At the r²SCAN level, Ir2BaSi2 (space group I4/mmm) shows a density of 9.35 g/cm³, an energy above competing phases of 57 meV/atom, a cohesive energy of 6.03 eV/atom and a states at Fermi level of 0.20 per eV per atom. According to r²SCAN+U, CrHg2O5 (space group P21/c) has a net moment of 0.00 μB per atom.